Task: estimate the r2SCAN result for a Sc_Si-P_Si pair in 4H-SiC (most stable geometry for each charge state) (remark: not checked against measurements).
Answer: defect relaxation volume for q = 0 7.0 Å^3, slope of the defect formation energy versus biaxial strain in the (001) plane (tensile positive) for charge state 0 -240 meV/%, strain derivative of the defect formation energy for uniaxial stress along [100] (tensile strain positive), charge state 0, minimum over defect orientations -119 meV/% and strain derivative of the defect formation energy for uniaxial stress along [100] (tensile strain positive), charge state 0, maximum over defect orientations -83 meV/%

Task: estimate the DD-r2SCAN result for a Siᵢ-Bi_Si pair in diamond cubic Si (Fd-3m) (most stable geometry for each charge state).
Answer: V_rel (q = +1, EF = VBM) 25.8 Å^3, trace of the relaxation volume tensor for q = +1, EF at the CBM 23.1 Å^3, biaxial strain coefficient of the defect formation energy ((001) plane, tensile positive), lowest value over all orientations, charge state +1, Fermi energy at the valence-band edge -202 meV/%, (dE_f/dε_∥)_max over orientations, (001) biaxial strain, tension positive, q = +1, EF = E_VBM -202 meV/%, strain derivative of the defect formation energy for uniaxial stress along [110] (tensile strain positive), charge state +1, EF at the VBM, minimum over defect orientations -127 meV/% and max ∂E_form/∂ε for [110] uniaxial stress, tension positive, maximum taken over orientations, charge state q = +1, εF = VBM -62 meV/%

Q: What does r2SCAN give for a Cuᵢ-Sn_Hf pair in baddeleyite-type HfO₂ (most stable geometry for each charge state) (remark: not checked against measurements)?
A: The V_rel (q = -1, EF = VBM) is 19.4 Å^3, the trace of the relaxation volume tensor for q = -1, EF at the CBM is 18.5 Å^3, the change in formation energy per unit tensile biaxial strain in the (001) plane for charge state -1 with the Fermi level at the valence band maximum is -340 meV/% and the strain derivative of the defect formation energy under uniaxial tension along [100], charge state -1, Fermi level at the VBM is -146 meV/%.

Task: estimate the DD-r2SCAN result for Vac_Cd in cubic CdTe (most stable geometry for each charge state) (remark: not checked against measurements).
Answer: defect relaxation volume for q = 0 -7.7 Å^3, lower bound over defect orientations of the formation energy change per unit tensile biaxial strain in the (001) plane, defect charge 0 -14 meV/%, maximum dE_f/dε over defect orientations for biaxial tensile strain in the (001) plane, charge state 0 68 meV/%, strain derivative of the defect formation energy for uniaxial stress along [110] (tensile strain positive), charge state 0, minimum over defect orientations -7 meV/% and strain derivative of the defect formation energy for uniaxial stress along [110] (tensile strain positive), charge state 0, maximum over defect orientations 53 meV/%

Task: estimate the r2SCAN result for a Vac_Y-Oᵢ pair in cubic Al₂Y (Fd-3m).
Answer: Ω_rel (supercell size: 192 sites) 0.5 Å^3, separation between the defect atom and its nearest Al neighbour 1.85 Å, O–vacancy-centre distance 1.97 Å and Q_Bader(O), defect atom -1.72 e

Q: What does r2SCAN give for a B_Si-Al_Si pair in alpha-quartz SiO₂ (P3₂21) (most stable geometry for each charge state) (remark: the pair may not be bound; not checked against measurements)?
A: The V_rel (q = -2, EF = VBM) is -4.4 Å^3, the trace of the relaxation volume tensor for q = -2, EF at the CBM is -34.3 Å^3, the change in formation energy per unit tensile biaxial strain in the (001) plane for charge state -2 with the Fermi level at the valence band maximum is 0 meV/%, the strain derivative of the defect formation energy for uniaxial stress along [100] (tensile strain positive), charge state -2, EF at the VBM, minimum over defect orientations is -23 meV/% and the max ∂E_form/∂ε for [100] uniaxial stress, tension positive, maximum taken over orientations, charge state q = -2, εF = VBM is 24 meV/%.

Task: estimate the HSE06 result for a Mg_Si-Al_Si pair in beta-Si₃N₄ (P6₃/m) (most stable geometry for each charge state) (remark: not checked against measurements).
Answer: V_rel (q = -1, EF = VBM) 11.0 Å^3, trace of the relaxation volume tensor for q = -1, EF at the CBM 8.8 Å^3, change in formation energy per unit tensile biaxial strain in the (001) plane for charge state -1 with the Fermi level at the valence band maximum -375 meV/%, strain derivative of the defect formation energy for uniaxial stress along [100] (tensile strain positive), charge state -1, EF at the VBM, minimum over defect orientations -162 meV/% and max ∂E_form/∂ε for [100] uniaxial stress, tension positive, maximum taken over orientations, charge state q = -1, εF = VBM -70 meV/%

Task: estimate the DD-r2SCAN result for Fe on Ga's site next to Zn on Ga's site in beta-Ga2O3 (C2/m) (in its lowest form at each charge) (remark: not checked against measurements).
Answer: defect relaxation volume for q = 0 1.8 Å^3

Q: What does HSE06 give for a N_O-Mg_Al pair in theta-Al₂O₃ (most stable geometry for each charge state) (remark: the pair may not be bound; not checked against measurements)?
A: The V_rel (q = -1, EF = VBM) is 7.9 Å^3 and the trace of the relaxation volume tensor for q = -1, EF at the CBM is 0.6 Å^3.

Task: estimate the r2SCAN result for C on B's site next to C on B's site in BN (F-43m) (in its lowest form at each charge) (remark: not checked against measurements).
Answer: V_rel (q = +1, EF = VBM) 0.0 Å^3, trace of the relaxation volume tensor for q = +1, EF at the CBM 0.6 Å^3, biaxial strain coefficient of the defect formation energy ((001) plane, tensile positive), lowest value over all orientations, charge state +1, Fermi energy at the valence-band edge -27 meV/%, (dE_f/dε_∥)_max over orientations, (001) biaxial strain, tension positive, q = +1, EF = E_VBM 11 meV/%, strain derivative of the defect formation energy for uniaxial stress along [110] (tensile strain positive), charge state +1, EF at the VBM, minimum over defect orientations -94 meV/% and max ∂E_form/∂ε for [110] uniaxial stress, tension positive, maximum taken over orientations, charge state q = +1, εF = VBM 75 meV/%

Q: What does HSE06 give for a Vac_O-Al_Y pair in bixbyite Y₂O₃ (most stable geometry for each charge state) (remark: not checked against measurements)?
A: The V_rel (q = +1, EF = VBM) is -14.0 Å^3 and the trace of the relaxation volume tensor for q = +1, EF at the CBM is -9.4 Å^3.

Q: What does r2SCAN give for a Vac_O-F_O pair in cubic MgO (Fm-3m) (ground-state configuration along the migration path) (remark: the pair may not be bound; an unsure charge correction; not checked against measurements)?
A: The V_rel (q = +3, EF = VBM) is 10.6 Å^3 and the trace of the relaxation volume tensor for q = +3, EF at the CBM is 40.0 Å^3.

Task: estimate the r2SCAN result for Rh_Sn in rutile SnO₂ (most stable geometry for each charge state) (remark: not checked against measurements).
Answer: V_rel (q = +1, EF = VBM) -5.4 Å^3 and trace of the relaxation volume tensor for q = +1, EF at the CBM 3.2 Å^3

Task: estimate the DD-r2SCAN result for Te_As in zinc-blende AlAs (most stable geometry for each charge state) (remark: not checked against measurements).
Answer: V_rel (q = +1, EF = VBM) 11.3 Å^3, trace of the relaxation volume tensor for q = +1, EF at the CBM 8.4 Å^3, change in formation energy per unit tensile biaxial strain in the (001) plane for charge state +1 with the Fermi level at the valence band maximum -58 meV/% and strain derivative of the defect formation energy under uniaxial tension along [110], charge state +1, Fermi level at the VBM -28 meV/%

Task: estimate the DD-r2SCAN result for a Vac_O-Al_Si pair in zircon-type ZrSiO₄ (most stable geometry for each charge state) (remark: not checked against measurements).
Answer: V_rel (q = +2, EF = VBM) 5.5 Å^3 and trace of the relaxation volume tensor for q = +2, EF at the CBM 14.1 Å^3

Q: What does r2SCAN give for Ta on Hf's site next to a vacancy of Hf in HfZrO4 (Pc) (an ordered alloy, in its lowest form at each charge) (remark: not checked against measurements)?
A: The V_rel (q = -3, EF = VBM) is 4.6 Å^3, the trace of the relaxation volume tensor for q = -3, EF at the CBM is -1.7 Å^3, the change in formation energy per unit tensile biaxial strain in the (001) plane for charge state -3 with the Fermi level at the valence band maximum is -44 meV/% and the strain derivative of the defect formation energy under uniaxial tension along [100], charge state -3, Fermi level at the VBM is 38 meV/%.

Task: estimate the DD-r2SCAN result for a Vac_S-Cl_S pair in zinc-blende ZnS (F-43m) (most stable geometry for each charge state) (remark: not checked against measurements).
Answer: V_rel (q = +1, EF = VBM) -7.9 Å^3, trace of the relaxation volume tensor for q = +1, EF at the CBM 2.0 Å^3, biaxial strain coefficient of the defect formation energy ((001) plane, tensile positive), lowest value over all orientations, charge state +1, Fermi energy at the valence-band edge 6 meV/%, (dE_f/dε_∥)_max over orientations, (001) biaxial strain, tension positive, q = +1, EF = E_VBM 49 meV/%, strain derivative of the defect formation energy for uniaxial stress along [110] (tensile strain positive), charge state +1, EF at the VBM, minimum over defect orientations -8 meV/% and max ∂E_form/∂ε for [110] uniaxial stress, tension positive, maximum taken over orientations, charge state q = +1, εF = VBM 59 meV/%

Task: estimate the r2SCAN result for Arᵢ migration in orthorhombic IrSi (Pnma) (kick-out path (Ar onto the Si site, Si ejected), highest saddle in the [010] direction, Ar bonded to 3 Ir and 4 Si, with off-lattice host Si) (remark: rough, from a coarse k-mesh).
Answer: relaxation volume ΔV_rel 23.4 Å^3

Task: estimate the r2SCAN result for a Mg_C-Be_C pair in cubic diamond (C) (most stable geometry for each charge state).
Answer: defect relaxation volume for q = 0 10.6 Å^3, slope of the defect formation energy versus biaxial strain in the (001) plane (tensile positive) for charge state 0 -532 meV/%, strain derivative of the defect formation energy for uniaxial stress along [110] (tensile strain positive), charge state 0, minimum over defect orientations -302 meV/% and strain derivative of the defect formation energy for uniaxial stress along [110] (tensile strain positive), charge state 0, maximum over defect orientations -223 meV/%

Q: What does DD-r2SCAN give for an O_N-Mn_Ga pair in wurtzite GaN (most stable geometry for each charge state) (remark: not checked against measurements)?
A: The defect relaxation volume for q = 0 is 4.0 Å^3, the slope of the defect formation energy versus biaxial strain in the (001) plane (tensile positive) for charge state 0 is -89 meV/%, the strain derivative of the defect formation energy for uniaxial stress along [100] (tensile strain positive), charge state 0, minimum over defect orientations is -32 meV/% and the strain derivative of the defect formation energy for uniaxial stress along [100] (tensile strain positive), charge state 0, maximum over defect orientations is -25 meV/%.

Task: estimate the HSE06 result for Ge on Zr's site next to Ge on Zr's site in monoclinic ZrO2 (P21/c) (in its lowest form at each charge) (remark: not checked against measurements).
Answer: defect relaxation volume for q = 0 -5.3 Å^3, slope of the defect formation energy versus biaxial strain in the (001) plane (tensile positive) for charge state 0 318 meV/% and formation energy change per unit tensile strain under [100] uniaxial stress, defect charge 0 64 meV/%

Q: What does DD-r2SCAN give for S on Ge's site next to interstitial F in diamond-cubic Ge (Fd-3m) (in its lowest form at each charge)?
A: The V_rel (q = -1, EF = VBM) is 12.4 Å^3, the trace of the relaxation volume tensor for q = -1, EF at the CBM is 4.7 Å^3, the biaxial strain coefficient of the defect formation energy ((001) plane, tensile positive), lowest value over all orientations, charge state -1, Fermi energy at the valence-band edge is -96 meV/%, the (dE_f/dε_∥)_max over orientations, (001) biaxial strain, tension positive, q = -1, EF = E_VBM is -32 meV/%, the strain derivative of the defect formation energy for uniaxial stress along [110] (tensile strain positive), charge state -1, EF at the VBM, minimum over defect orientations is -75 meV/% and the max ∂E_form/∂ε for [110] uniaxial stress, tension positive, maximum taken over orientations, charge state q = -1, εF = VBM is 44 meV/%.

Task: estimate the DD-r2SCAN result for Be_In in zinc-blende InP (most stable geometry for each charge state).
Answer: V_rel (q = -1, EF = VBM) -24.8 Å^3, trace of the relaxation volume tensor for q = -1, EF at the CBM -38.8 Å^3, change in formation energy per unit tensile biaxial strain in the (001) plane for charge state -1 with the Fermi level at the valence band maximum 100 meV/% and strain derivative of the defect formation energy under uniaxial tension along [110], charge state -1, Fermi level at the VBM 50 meV/%

Task: estimate the HSE06 result for a Ca_Al-Ca_Al pair in 2H-AlN (most stable geometry for each charge state) (remark: not checked against measurements).
Answer: defect relaxation volume for q = 0 24.0 Å^3, slope of the defect formation energy versus biaxial strain in the (001) plane (tensile positive) for charge state 0 -580 meV/%, strain derivative of the defect formation energy for uniaxial stress along [100] (tensile strain positive), charge state 0, minimum over defect orientations -214 meV/% and strain derivative of the defect formation energy for uniaxial stress along [100] (tensile strain positive), charge state 0, maximum over defect orientations -196 meV/%